Computed values

PBEsol predicts that Ag at the Σ3 (111)[1-10] symmetric tilt grain boundary in bcc W (one solute atom per 0.70 nm²) (remark: only its sign in r2SCAN was checked against measurements) has a Rice-Wang change in work of separation per solute atom, solute left in its as-cleaved position (negative if embrittling) of -1.21 eV.
PBEsol predicts that interstitial F at the coincidence interface of Al3Sc(111) with Si-terminated 3C-SiC(111) (one solute atom per 1.16 nm², matched at 4:13 surface cells, rotated by 13.9°, SiC strained by 4.1% and 4.1%) (remark: the same calculation in r2SCAN missed its lab check; an idealized interface, with no sites tried inside the SiC; the conductor would break within itself first) has a Rice-Wang embrittlement energy per solute atom, signed negative for embrittlers and positive for cohesion enhancers, solute ending up on the Al₃Sc fracture surface of -1.65 eV.
PBEsol gives Cu at the coherent interface of Rh(111) with Ru(0001) (one solute atom per 0.75 nm², matched at 1:1 surface cells, rotated by 0°, Ru strained by -0.6% and -0.6%) (remark: the same calculation in r2SCAN missed its lab check; an idealized interface, with no sites tried inside the Ru; the conductor would break within itself first) an effect of solute on work of separation, per solute atom, Rice-Wang (positive = cohesion-enhancing, negative = embrittling), Rh-side fracture surface carrying the solute of -0.34 eV.
PBEsol predicts that As_Si at the metastable coincidence interface of tetragonal MoSi₂(110) with O-terminated α-quartz SiO₂(0001) (one solute atom per 1.59 nm², matched at 9:7 surface cells, rotated by 19°, SiO2 strained by 4.4% and 4%) (remark: the same calculation in r2SCAN missed its lab check; an idealized interface, with no sites tried inside the SiO2; the partner has distorted; the clean interface may be only metastable; the conductor would break within itself first; the fracture surfaces are metastable; the bare oxygen-rich face may have a lower form) has a Rice-Wang embrittlement energy per solute atom, signed negative for embrittlers and positive for cohesion enhancers, solute ending up on the MoSi₂ fracture surface of -1.35 eV.
RPBE gives interfacial C at coincident Cu(111)/Mo(110) (one solute atom per 1.11 nm², matched at 10:8 surface cells, rotated by 5.3°, Mo strained by 0.3% and -1.7%) (remark: the same calculation in r2SCAN missed its lab check; an idealized interface, with no sites tried inside the Mo; the conductor would break within itself first) an effect of solute on work of separation, per solute atom, Rice-Wang (positive = cohesion-enhancing, negative = embrittling), Cu-side fracture surface carrying the solute of 1.81 eV.
RPBE predicts that Sc at a Σ = 13 (510)[001] symmetric tilt GB in body-centred cubic Mo (one solute atom per 0.76 nm²) (remark: only its sign in r2SCAN was checked against measurements) has an effect of solute on work of separation, per solute atom, Rice-Wang (positive = cohesion-enhancing, negative = embrittling), ground-state solute site on either fracture surface of -0.61 eV.
PBEsol gives arsenic substituting for Si at the coincidence-matched interface of Si-terminated CoSi₂(111) and bcc Ta(110) (one solute atom per 1.22 nm², matched at 5:8 surface cells, rotated by 24.7°, Ta strained by 0.5% and -1.5%) (remark: the same calculation in r2SCAN missed its lab check; an idealized interface, with no sites tried inside the Ta; the conductor would break within itself first) a Rice-Wang embrittlement energy per solute atom, signed negative for embrittlers and positive for cohesion enhancers, solute ending up on the CoSi₂ fracture surface of -1.06 eV.
PBEsol predicts that the Ti→Ni substitution at the coincident-site-lattice interface of C54 TiSi₂(001) and cubic 3C-SiC(111) (Si-terminated) (one solute atom per 0.59 nm², matched at 3:7 surface cells, rotated by 10.7°, SiC strained by 1.6% and 1%, with a the shortest axis and c the longest) (remark: the same calculation in r2SCAN missed its lab check; an idealized interface, with no sites tried inside the SiC) has a Rice-Wang embrittlement energy per solute atom, signed negative for embrittlers and positive for cohesion enhancers, solute ending up on the TiSi₂ fracture surface of -0.37 eV.
PBEsol gives Ru at the coincidence interface of Ir(111) with β-Si3N4(0001) (one solute atom per 1.60 nm², matched at 25:3 surface cells, rotated by 30°, Si3N4 strained by 3.2% and 3.2%) (remark: the same calculation in r2SCAN missed its lab check; an idealized interface, with no sites tried inside the Si3N4; the fracture surfaces are metastable; includes a transfer of charge that parted faces wouldn't have) a Rice-Wang embrittlement energy per solute atom, signed negative for embrittlers and positive for cohesion enhancers, solute ending up on the Si₃N₄ fracture surface of 2.25 eV.
PBEsol predicts that interfacial Cu at coincident Rh(111)/w-AlN(000-1) (N-terminated) (one solute atom per 0.75 nm², matched at 4:3 surface cells, rotated by 30°, AlN strained by -0.1% and -0.1%) (remark: the same calculation in r2SCAN missed its lab check; an idealized interface, with no sites tried inside the AlN) has an effect of solute on work of separation, per solute atom, Rice-Wang (positive = cohesion-enhancing, negative = embrittling), Rh-side fracture surface carrying the solute of 0.13 eV.
PBEsol predicts that a solute Ru atom at the [001] symmetric tilt CSL boundary Σ17(410) in fcc Cu (one solute atom per 0.79 nm²) (remark: only its sign in r2SCAN was checked against measurements) has a Rice-Wang change in work of separation per solute atom, solute left in its as-cleaved position (negative if embrittling) of 0.98 eV.
PBEsol gives C on a Si site at the Si-terminated CoSi₂(111)/N-terminated wurtzite AlN(000-1) coincidence interface (one solute atom per 1.10 nm², matched at 9:13 surface cells, rotated by 13.9°, AlN strained by 0.7% and 0.7%) (remark: the same calculation in r2SCAN missed its lab check; an idealized interface, with no sites tried inside the AlN; may depend strongly on the coverage; the conductor would break within itself first; includes a transfer of charge that parted faces wouldn't have) a Rice-Wang embrittlement energy per solute atom, signed negative for embrittlers and positive for cohesion enhancers, solute ending up on the AlN fracture surface of -3.07 eV.
r2SCAN+rVV10 predicts that Ru substituting for Si at the coincidence interface of C54 TiSi2(001) with two sheets of graphene (one solute atom per 0.59 nm², matched at 1:4 surface cells, rotated by 0.1°, graphene strained by -2.8% and -3.4%, with a the shortest axis and c the longest) (remark: the same calculation in r2SCAN missed its lab check; an idealized interface, with no sites tried inside the graphene; may depend strongly on the coverage; the fracture surfaces are metastable) has a Rice-Wang embrittlement energy per solute atom, signed negative for embrittlers and positive for cohesion enhancers, solute ending up on the TiSi₂ fracture surface of -0.13 eV and a shift in the work of separation per unit interface area due to segregation, for cleavage leaving the solute on TiSi₂ of -0.04 J m⁻².
r2SCAN predicts that Pd at the fcc Ir Σ5 (310)[001] symmetric tilt GB (one solute atom per 0.94 nm²) (remark: only its sign was checked against measurements) has a Rice-Wang change in work of separation per solute atom, solute left in its as-cleaved position (negative if embrittling) of -0.24 eV and a change in the Griffith work of interfacial separation due to the solute (solute left at the site where cleavage finds it) of -0.04 J m⁻².
PBEsol predicts that interfacial Mg in the Ru(0001)/N-TiN(111) coincidence interface (N-terminated TiN) (one solute atom per 1.01 nm², matched at 16:13 surface cells, rotated by 13.9°, TiN strained by 0.3% and 0.3%) (remark: the same calculation in r2SCAN missed its lab check; an idealized interface, with no sites tried inside the TiN) has a Rice-Wang embrittlement energy per solute atom, signed negative for embrittlers and positive for cohesion enhancers, solute ending up on the TiN fracture surface of -1.49 eV.
rev-vdW-DF2 gives Zn substituting for Cu at the coincidence interface of Al-terminated θ-CuAl₂(001) with two sheets of graphene (one solute atom per 1.08 nm², matched at 3:20 surface cells, rotated by 15°, graphene strained by 3.5% and -0.4%) (remark: the same calculation in r2SCAN missed its lab check; an idealized interface, with no sites tried inside the graphene) a Rice-Wang embrittlement energy per solute atom, signed negative for embrittlers and positive for cohesion enhancers, solute ending up on the CuAl₂ fracture surface of 0.02 eV.
r2SCAN predicts that interstitial B at the coincidence interface of tetragonal MoSi2(110) with bcc Ta(110) (one solute atom per 1.06 nm², matched at 3:7 surface cells, rotated by 24.7°, Ta strained by 1.4% and -3.1%) (remark: this method missed its lab check; an idealized interface, with no sites tried inside the Ta; the conductor would break within itself first) has a Rice-Wang embrittlement energy per solute atom, signed negative for embrittlers and positive for cohesion enhancers, solute ending up on the MoSi₂ fracture surface of 0.69 eV and a shift in the work of separation per unit interface area due to segregation, for cleavage leaving the solute on MoSi₂ of 0.10 J m⁻².
r2SCAN predicts that B at the Ir(111)/TiN(001) coincidence interface (one solute atom per 1.02 nm², matched at 16:11 surface cells, rotated by 4.3°, TiN strained by 3.6% and 0.3%) (remark: this method missed its lab check; an idealized interface, with no sites tried inside the TiN) has an effect of solute on work of separation, per solute atom, Rice-Wang (positive = cohesion-enhancing, negative = embrittling), Ir-side fracture surface carrying the solute of 1.10 eV and a change in work of separation per unit area (solute on the Ir fracture surface) of 0.17 J m⁻².
PBEsol predicts that interstitial H at the coincidence interface of Si-terminated NiSi2(111) with N-terminated TiN(111) (one solute atom per 0.88 nm², matched at 7:12 surface cells, rotated by 10.9°, TiN strained by -2.8% and -2.8%) (remark: the same calculation in r2SCAN missed its lab check; an idealized interface, with no sites tried inside the TiN; the conductor would break within itself first; the fracture surfaces are metastable) has a Rice-Wang embrittlement energy per solute atom, signed negative for embrittlers and positive for cohesion enhancers, solute ending up on the NiSi₂ fracture surface of -0.54 eV.
PBEsol predicts that Cu substituting for Co at the coincidence interface of Si-terminated CoSi2(111) with Ru(0001) (one solute atom per 0.86 nm², matched at 7:13 surface cells, rotated by 5.2°, Ru strained by 2% and 2%) (remark: the same calculation in r2SCAN missed its lab check; an idealized interface, with no sites tried inside the Ru; the conductor would break within itself first) has an effect of solute on work of separation, per solute atom, Rice-Wang (positive = cohesion-enhancing, negative = embrittling), Ru-side fracture surface carrying the solute of 1.23 eV.
PBEsol gives interstitial N at the metastable form of the coincidence interface of C54 TiSi2(001) with N-terminated wurtzite AlN(000-1) (one solute atom per 0.79 nm², matched at 4:9 surface cells, rotated by 0.1°, AlN strained by 2.5% and 1.9%, with a the shortest axis and c the longest) (remark: the same calculation in r2SCAN missed its lab check; an idealized interface, with no sites tried inside the AlN; the clean interface may be only metastable; the fracture surfaces are metastable; the conductor would break within itself first) a Rice-Wang embrittlement energy per solute atom, signed negative for embrittlers and positive for cohesion enhancers, solute ending up on the TiSi₂ fracture surface of -0.02 eV.
PBEsol predicts that W replacing Ru at the Σ9 (221) symmetric tilt boundary about [1-10] in CsCl-type RuAl (one solute atom per 0.80 nm²) (remark: not checked against measurements; the fracture surfaces are metastable) has an effect of solute on work of separation, per solute atom, Rice-Wang (positive = cohesion-enhancing, negative = embrittling), ground-state solute site on either fracture surface of -0.88 eV.
RPBE gives interstitial N at the coherent interface of C54 TiSi2(001) with O-terminated α-quartz SiO2(0001) (one solute atom per 0.59 nm², matched at 1:1 surface cells, rotated by 0.1°, SiO2 strained by -2.9% and -3.4%, with a the shortest axis and c the longest) (remark: the same calculation in r2SCAN missed its lab check; an idealized interface, with no sites tried inside the SiO2; the conductor would break within itself first; the fracture surfaces are metastable; the bare oxygen-rich face may have a lower form) a Rice-Wang embrittlement energy per solute atom, signed negative for embrittlers and positive for cohesion enhancers, solute ending up on the TiSi₂ fracture surface of -0.38 eV.
PBEsol gives F at the Ru(0001)/Ti(0001) coincidence interface (one solute atom per 1.01 nm², matched at 16:13 surface cells, rotated by 13.9°, Ti strained by 2.2% and 2.2%) (remark: the same calculation in r2SCAN missed its lab check; an idealized interface, with no sites tried inside the Ti; a lower structure may exist; a lower, rearranged form isn't counted; the conductor would break within itself first) an effect of solute on work of separation, per solute atom, Rice-Wang (positive = cohesion-enhancing, negative = embrittling), Ti-side fracture surface carrying the solute of -2.20 eV.
r2SCAN predicts that Ta substituting for Ir at the Σ5 (310)[001] symmetric tilt grain boundary in CsCl-type IrAl (one solute atom per 0.85 nm²) (remark: not checked against measurements) has a Rice-Wang change in work of separation per solute atom, solute left in its as-cleaved position (negative if embrittling) of 1.14 eV, a change in the Griffith work of interfacial separation due to the solute (solute left at the site where cleavage finds it) of 0.21 J m⁻² and a surface segregation energy from a substitutional site in bulk IrAl, solute left at its as-cleaved site (negative if bound) of -0.91 eV.
r2SCAN predicts that Zn substituting for Cu at the (211) twin boundary in θ-CuAl2 (one solute atom per 0.74 nm²) (remark: not checked against measurements) has an effect of solute on work of separation, per solute atom, Rice-Wang (positive = cohesion-enhancing, negative = embrittling), ground-state solute site on either fracture surface of -0.30 eV, a segregation-induced change in ideal work of fracture per unit area, solute at its most stable site on either fracture surface of -0.07 J m⁻² and a surface segregation energy from a substitutional site in bulk CuAl₂, solute at its most stable site on either fracture surface (negative if bound) of -0.49 eV.
RPBE gives Mn substituting for Ru at the coincidence interface of RuAl(110) with N-terminated TiN(111) (one solute atom per 1.64 nm², matched at 13:21 surface cells, rotated by 11.3°, TiN strained by 1.7% and -1.2%) (remark: the same calculation in r2SCAN missed its lab check; an idealized interface, with no sites tried inside the TiN) a Rice-Wang embrittlement energy per solute atom, signed negative for embrittlers and positive for cohesion enhancers, solute ending up on the TiN fracture surface of 0.06 eV.
PBEsol gives interfacial Zn at coincident Ru(0001)/w-AlN(000-1) (N-terminated) (one solute atom per 0.76 nm², matched at 4:3 surface cells, rotated by 30°, AlN strained by 0.5% and 0.5%) (remark: the same calculation in r2SCAN missed its lab check; an idealized interface, with no sites tried inside the AlN; includes a transfer of charge that parted faces wouldn't have) a Rice-Wang embrittlement energy per solute atom, signed negative for embrittlers and positive for cohesion enhancers, solute ending up on the AlN fracture surface of -2.10 eV.
PBEsol predicts that Si substituting for Ni at the coincidence interface of NiAl(110) with Si-terminated 3C-SiC(111) (one solute atom per 1.16 nm², matched at 10:14 surface cells, rotated by 10.9°, SiC strained by 1.4% and -0.6%) (remark: the same calculation in r2SCAN missed its lab check; an idealized interface, with no sites tried inside the SiC; includes a transfer of charge that parted faces wouldn't have) has a Rice-Wang embrittlement energy per solute atom, signed negative for embrittlers and positive for cohesion enhancers, solute ending up on the SiC fracture surface of -1.36 eV.
RPBE predicts that MnP-type NiSi with Ru substituted on Si sites at the (101) twin boundary (one solute atom per 1.01 nm²) (remark: not checked against measurements; may depend strongly on the coverage; the fracture surfaces are metastable) has a Rice-Wang change in work of separation per solute atom, solute left in its as-cleaved position (negative if embrittling) of 0.41 eV.
RPBE gives Mo substituting for Si at the tetragonal WSi₂(110)/Ti-terminated TiN(111) coincidence interface (one solute atom per 0.71 nm², matched at 4:9 surface cells, rotated by 0.2°, TiN strained by 1.2% and 0.4%) (remark: the same calculation in r2SCAN missed its lab check; an idealized interface, with no sites tried inside the TiN; the conductor would break within itself first) a Rice-Wang embrittlement energy per solute atom, signed negative for embrittlers and positive for cohesion enhancers, solute ending up on the TiN fracture surface of 1.93 eV.
PBEsol predicts that Ru substituting for Sc at the coincidence interface of Al3Sc(111) with N-terminated WC-type TaN(0001) (one solute atom per 0.87 nm², matched at 1:4 surface cells, rotated by 0°, TaN strained by -1.6% and -1.6%) (remark: the same calculation in r2SCAN missed its lab check; an idealized interface, with no sites tried inside the TaN; the conductor would break within itself first; the fracture surfaces are metastable) has a Rice-Wang embrittlement energy per solute atom, signed negative for embrittlers and positive for cohesion enhancers, solute ending up on the Al₃Sc fracture surface of -0.73 eV.